Computed values

Within PBE0-D3(BJ)/SMD//B3LYP-D4, the aqueous cleavage of the Si-O bond of SiF3-OB(OH)2 (a cluster model of borosilicate glass) by water (helped by H3PO4) (3 further explicit waters, etchant at 1 mol/L, associative path) (remark: this method missed its lab check; the change with temperature is unreliable) is found to have a log10 of the per-bond transition state theory rate in s⁻¹ at 80 °C in 1 M etchant of 5.2 and a log10 of the per-bond transition state theory rate in s⁻¹ at 160 °C in 1 M etchant of 4.6. Within PBE0-D3(BJ)/SMD//B3LYP-D4, the aqueous oxidation of the Si-Si bond of Si(OSiH3)3-SiH3 (a cluster model of silicon under its native oxide) by peracetic acid (1 M etchant, +3 explicit H2O, multi-step oxidation) (remark: this method missed its lab check; the change with temperature is unreliable) is found to have a log10 of the per-bond transition state theory rate in s⁻¹ at 80 °C in 1 M etchant of -0.5. the aqueous cleavage of the Si-Si bond of Si(SiH3)(NH2)(OH)-SiH3 (a cluster model of silicon with nitrogen) by OH⁻ (associative attack at 1 molar etchant, with 3 more water molecules included explicitly) was studied in r2SCAN-D4/SMD//B3LYP-D4 (remark: this method missed its lab check; the change with temperature is unreliable), where its log10 of the per-bond transition state theory rate in s⁻¹ at 80 °C in 1 M etchant equals 5.0. Within LC-ωPBE-D3(BJ)/SMD//B3LYP-D4, Ge-O bond breaking by F⁻(aq) in GeO$_{2}$ modeled as a Ge(OH)F$_{2}$-OGe(OH)$_{3}$ cluster (associative attack at 1 molar etchant, with 3 more water molecules included explicitly) (remark: this method missed its lab check; the change with temperature is unreliable) is found to have a log10 of the per-bond transition state theory rate in s⁻¹ at 80 °C in 1 M etchant of 9.3. the oxidation of the Si–H bond in the silicon cluster model SiH(SiH$_{3}$)$_{2}$–H by aqueous H$_{2}$SO$_{5}$ (3 more explicit waters, c(etchant) = 1 mol/L, etchant preassembled, oxidation in one step) was studied in ωB97M-V/C-PCM//B3LYP-D4 (remark: this method missed its lab check; the change with temperature is unreliable; B3LYP-D4 and ωB97M-V disagree, so the saddle may be misplaced; probably too high, as this functional overestimates saddles with a long O-O bond), where its decadic logarithm of the Eyring–Polanyi rate per bond in s⁻¹ at 80 °C with the pre-formed etchant complex at 1 mol dm⁻³ equals -11.2 and its decadic logarithm of the Eyring–Polanyi rate per bond in s⁻¹ at 130 °C with the pre-formed etchant complex at 1 mol dm⁻³ equals -9.2. the aqueous cleavage of the Si-Si bond of SiH(NH2)2-SiH3 (a cluster model of silicon-rich nitride) by OH⁻ (associative attack at 1 molar etchant, with 3 more water molecules included explicitly) was studied in LC-ωPBE-D3(BJ)/SMD//B3LYP-D4 (remark: this method missed its lab check; the change with temperature is unreliable), where its log10 of the per-bond transition state theory rate in s⁻¹ at 80 °C in 1 M etchant equals 4.0. Within ωB97M-V/C-PCM//B3LYP-D4, the aqueous cleavage of the Si-Cl bond of Si(SiH3)3-Cl (a cluster model of silicon after a halogen's etch) by HO2⁻ (keeping its O-O bond) (associative attack at 1 molar etchant, with 3 more water molecules included explicitly) (remark: this method missed its lab check; the change with temperature is unreliable; rough, as its top isn't a saddle) is found to have a log10 of the per-bond transition state theory rate in s⁻¹ at 80 °C in 1 M etchant of 6.4. Within ωB97M-V/C-PCM//B3LYP-D4, the aqueous cleavage of the Si-Si bond of SiH(SiH3)2-SiH3 (a cluster model of silicon) by acid hydrolysis with H3O⁺ (3 further explicit waters, etchant at 1 mol/L, direct path with no adduct) (remark: this method missed its lab check; the change with temperature is unreliable; probably too high, as the hydronium must stay beside the bond) is found to have a log10 of the per-bond transition state theory rate in s⁻¹ at 80 °C in 1 M etchant of -18.4 and a log10 of the per-bond transition state theory rate in s⁻¹ at 160 °C in 1 M etchant of -14.5. Within r2SCAN-D4/SMD//B3LYP-D4, aqueous-phase Si–O bond scission in the SiO$_{2}$ model cluster SiF$_{3}$-OSi(OH)$_{3}$ by H2O with the assistance of ethylenediamine (EDA) (associative attack at 1 molar etchant, with 3 more water molecules included explicitly) (remark: this method missed its lab check; the change with temperature is unreliable) is found to have a log10 of the per-bond transition state theory rate in s⁻¹ at 80 °C in 1 M etchant of 6.5. Within PBE0-D3(BJ)/SMD//B3LYP-D4, the aqueous Ge(OH)$_{3}$-F + H$_{3}$PO$_{4}$ reaction (Ge-F cleavage) (associative attack at 1 molar etchant, with 3 more water molecules included explicitly) (remark: this method missed its lab check; the change with temperature is unreliable) is found to have a log10 of the per-bond transition state theory rate in s⁻¹ at 80 °C in 1 M etchant of 6.3 and a log10 of the per-bond transition state theory rate in s⁻¹ at 160 °C in 1 M etchant of 5.4. Within r2SCAN-D4/SMD//B3LYP-D4, the aqueous cleavage of the Ge-H bond of GeH(GeH3)2-H (a cluster model of germanium) by water (helped by F⁻) (direct mechanism with no adduct intermediate, 3 additional explicit waters, etchant concentration 1 mol/L) (remark: this method missed its lab check; the change with temperature is unreliable; ωB97M-V's barriers for Ge and SiGe are far above those from measured etch rates) is found to have a log10 of the per-bond transition state theory rate in s⁻¹ at 80 °C in 1 M etchant of -10.0. Ge–Si bond oxidation in GeH(GeH$_{3}$)$_{2}$-SiH$_{3}$ (SiGe cluster model) by aqueous H$_{2}$O$_{2}$ (1 M etchant, +3 explicit H2O, multi-step oxidation) was studied in ωB97M-V/C-PCM//B3LYP-D4 (remark: this method missed its lab check; the change with temperature is unreliable; ωB97M-V's barriers for Ge and SiGe are far above those from measured etch rates), where its log10 of the per-bond transition state theory rate in s⁻¹ at 80 °C in 1 M etchant equals -9.7. the aqueous reaction Si(NH$_{2}$)F$_{2}$-NHSiH$_{3}$ + HF + H$_{3}$O⁺ (Si–N cleavage, silicon nitride cluster model) (3 extra explicit H2O, [preassociated etchant] = 1 M, associative mechanism) was studied in ωB97M-V/C-PCM//B3LYP-D4 (remark: this method missed its lab check; the change with temperature is unreliable; probably overstates the barrier, as another protonated group would leave first; ωB97M-V's Si-N barriers are far below those from measured etch rates), where its decadic logarithm of the Eyring–Polanyi rate per bond in s⁻¹ at 80 °C with the pre-formed etchant complex at 1 mol dm⁻³ equals 3.6. Within LC-ωPBE-D3(BJ)/SMD//B3LYP-D4, Si–O bond cleavage in SiF$_{3}$-OSiH$_{3}$ (SiO$_{2}$ cluster model) by HF with acetic acid in aqueous solution (3 extra explicit H2O, [preassociated etchant] = 1 M, associative mechanism) (remark: this method missed its lab check; the change with temperature is unreliable) is found to have a decadic logarithm of the Eyring–Polanyi rate per bond in s⁻¹ at 80 °C with the pre-formed etchant complex at 1 mol dm⁻³ of 7.2. the Si-Ge bond-breaking step in wet etching of SiGe (modeled by the Si(GeH$_{3}$)$_{2}$(OH)-GeH$_{3}$ cluster) by liquid water (+3 explicit H2O, pure H2O, associative) was studied in PBE0-D3(BJ)/SMD//B3LYP-D4 (remark: this method missed its lab check; the change with temperature is unreliable; a lower path may exist; ωB97M-V's barriers for Ge and SiGe are far above those from measured etch rates), where its log10 of the reaction rate per bond in 1/s from the Eyring equation for pure water at 80 °C equals -1.8 and its log10 of the reaction rate per bond in 1/s from the Eyring equation for pure water at 160 °C equals -0.7. Within DLPNO-CCSD(T)/CBS//B3LYP-D4 plus ωB97M-V/SMD solvation, the oxidation by aqueous H$_{2}$O$_{2}$ of the Si–Si bond in silicon modeled as a SiF$_{3}$–SiH$_{3}$ cluster (1 M etchant, +3 explicit H2O, multi-step oxidation) (remark: this method missed its lab check; the change with temperature is unreliable) is found to have a log10 of the per-bond transition state theory rate in s⁻¹ at 80 °C in 1 M etchant of 1.6. Within r2SCAN-D4/SMD//B3LYP-D4, Ta-O bond breaking by F⁻(aq) in Ta$_{2}$O$_{5}$ modeled as a TaO(OH)$_{2}$-OTaO(OH)$_{2}$ cluster (with 3 extra explicit water molecules and 1 M etchant, route where the new group first attaches to the metal) (remark: this method missed its lab check; the change with temperature is unreliable; the metal has fewer neighbors than in many solids, so may react far more easily than its film; the metal may hold too few waters; ωB97M-V's barriers on metals are below measured ones; forms with a further bridge, which can be much lower, were left out) is found to have a log10 of the per-bond transition state theory rate in s⁻¹ at 80 °C in 1 M etchant of 4.3. the oxidation by aqueous H$_{2}$O$_{2}$ of the Si–Si bond in silicon modeled as a SiH$_{2}$(OH)–SiH(SiH$_{3}$)$_{2}$ cluster (1 M etchant, +3 explicit H2O, multi-step oxidation) was studied in r2SCAN-D4/SMD//B3LYP-D4 (remark: this method missed its lab check; the change with temperature is unreliable), where its log10 of the per-bond transition state theory rate in s⁻¹ at 80 °C in 1 M etchant equals 2.8. aqueous-phase scission of the silicon–oxygen bond in Si(OH)$_{3}$-OSiH$_{3}$ (a molecular model for SiO$_{2}$) by HF (1 further explicit water, etchant at 1 mol/L, associative path) was studied in r2SCAN-D4/SMD//B3LYP-D4 (remark: this method missed its lab check; the change with temperature is unreliable), where its log10 of the per-bond transition state theory rate in s⁻¹ at 80 °C in 1 M etchant equals 1.9. the aqueous cleavage of the Si-O bond of SiH-O at a corner of the cage Si4O6, whose other corners bear H (a cluster model of hydrogen silsesquioxane) by water (helped by H3PO4) (associative attack at 1 molar etchant, with 3 more water molecules included explicitly) was studied in PBE0-D3(BJ)/SMD//B3LYP-D4 (remark: this method missed its lab check; the change with temperature is unreliable; a lower path may exist), where its log10 of the per-bond transition state theory rate in s⁻¹ at 80 °C in 1 M etchant equals 2.8 and its log10 of the per-bond transition state theory rate in s⁻¹ at 160 °C in 1 M etchant equals 2.8. Within r2SCAN-D4/SMD//B3LYP-D4, the aqueous reaction Si(NH$_{2}$)(OH)$_{2}$-NH$_{2}$ + OH⁻ (Si–N scission, SiN_x cluster model) (associative attack at 1 molar etchant, with 3 more water molecules included explicitly) (remark: this method missed its lab check; the change with temperature is unreliable; ωB97M-V's Si-N barriers are far below those from measured etch rates) is found to have a log10 of the per-bond transition state theory rate in s⁻¹ at 80 °C in 1 M etchant of 4.7. Si–N bond cleavage by H2O, aided by H$_{2}$PO$_{4}$⁻(aq), in the SiF$_{3}$-N(SiH$_{3}$)$_{2}$ cluster model of silicon nitride (associative attack at 1 molar etchant, with 3 more water molecules included explicitly) was studied in LC-ωPBE-D3(BJ)/SMD//B3LYP-D4 (remark: this method missed its lab check; the change with temperature is unreliable; another path, with a much lower barrier, may be taken instead; ωB97M-V's Si-N barriers are far below those from measured etch rates), where its log10 of the per-bond transition state theory rate in s⁻¹ at 80 °C in 1 M etchant equals 5.3 and its log10 of the per-bond transition state theory rate in s⁻¹ at 160 °C in 1 M etchant equals 5.5. the aqueous cleavage of the Si-F bond of SiH2(SiH3)-F (a cluster model of silicon after a halogen's etch) by water (3 further explicit waters, in pure water, associative path) was studied in PBE0-D3(BJ)/SMD//B3LYP-D4 (remark: this method missed its lab check; the change with temperature is unreliable), where its log10 of the reaction rate per bond in 1/s from the Eyring equation for pure water at 80 °C equals 2.6 and its log10 of the reaction rate per bond in 1/s from the Eyring equation for pure water at 160 °C equals 3.0. Within r2SCAN-D4/SMD//B3LYP-D4, NH$_{3}$-assisted hydrolysis of the W–O bond in the WO$_{3}$ cluster model WO$_{2}$(OH)-OWO$_{2}$OH in aqueous solution (reactants plus 3 explicit H2O, etchant conc. 1 M, hydrolysis route) (remark: this method missed its lab check; the change with temperature is unreliable; the metal has fewer neighbors than in many solids, so may react far more easily than its film; the metal may hold too few waters; ωB97M-V's barriers on metals are below measured ones; forms with a further bridge, which can be much lower, were left out) is found to have a log10 of the per-bond transition state theory rate in s⁻¹ at 80 °C in 1 M etchant of 6.4.